Simulation summary

formula; space group; system; method; remark; formation energy [eV/atom]; measured
ScGa3O6; R3, No. 146; R3 ordering, 39% unlike pairs; DFT-PBEsol; -; -2.35; -
Nb7V; P2/m; -; PET-OMAD-S (machine-learned potential); -; 0.03; -
NbScLa2; Pmm2, No. 25; -; PET-OMat-S (machine-learned potential); -; 0.39; -
K3NaCr2O8; P-3m1; -; DFT-PBE; -; -2.03; -
PbCdAg2; F-43m, No. 216; -; revPBE; -; 0.11; -
Zr2MgO5; Cmcm, No. 63; -; LAK; doubtful: it includes the strain energy of another functional's geometry; -3.59; -
CoGa2Te4; P-42m; -; DFT-PBE; -; -0.18; -
ordered GeS0.25Se0.5Te0.25; Pm, No. 6; -; rev-vdW-DF2; -; -0.22; -
HfSTe; R3m, No. 160; -; DFT-PBE; -; -1.04; -
cadmium sulfide (CdS); P6_3mc, No. 186; -; MACE-MPA-0 (machine-learned potential); -; -0.65; CdS (greenockite, P63mc): formation enthalpy = -161.9 kJ/mol, or -0.839 eV/atom (298.15 K)
Sn7Zn5; I4mm, No. 107; -; vdW-DF; -; 0.16; -
Mn6HfGe6; P6/mmm, No. 191; -; DFT-PBEsol; -; -0.35; -
ordered TiW0.5Mo0.5S4; P3m1, No. 156; -; r2SCAN+rVV10; doubtful: it includes the strain energy of another functional's geometry; -1.18; -
NiRhMnGe; F-43m, No. 216; -; DFT-PBE; -; -0.26; -
MnHgS2; P3m1, No. 156; -; DFT (LDA); not the ground state; -0.39; -
lead metatantalate (PbTa2O6); R3, No. 146; -; DFT-PBE; -; -2.55; -